γ-CuBr (F-43m, no. 216) | DFT-PBEsol | calculated band gap: 0.4 eV [experiment: band gap 3.0 eV (zincblende, direct, approximate)]
ZnBa2O3 (Immm, no. 71) | hybrid DFT (HSE06) | calculated smallest direct gap: 2.169 eV
Y2AsO2 (I4/mmm) | WC | density of states within about 0.2 eV of the Fermi level: 0.156 states/eV per atom
IrKS2 (P3m1, no. 156) | DFT-PBEsol | mean electron mass: 0.39 electron masses